Crystal, Case, Method, Remark, Nuclear quadrupole coupling constant C_Q of ¹⁷O [MHz], Electric-field-gradient (EFG) asymmetry η
amorphous InGaZnO4, "O atom (bonded to 2 In and 2 Ga; 2.45 Å from the defect) at interstitial H (charge -1; as H on metal; nearest metals In at 1.8 Å, In at 1.8 Å, Ga at 2.7 Å, Ga at 3.1 Å and In at 3.2 Å)", r2SCAN, such values missed their lab check; a learned potential made the glass; usually not the lowest form at this charge, 1.88, 0.77